Calculated properties

formula	case	functional	net Bader charge of the rhodium atom in the ground state [e]	Bader charge of Rh with the core hole (hole charge included) [e]
bare Rh(111)	surface Rh atom (bonded to 9 Rh, and to N of the adsorbate; 0.2 Å above the adsorbate-free surface's top heavy atom; one of 2 alike) beside intact adsorbed SiMe2(NMe2)2, coverage 1.01 per nm²	r2SCAN on r2SCAN+rVV10 geometries	0.08	-0.04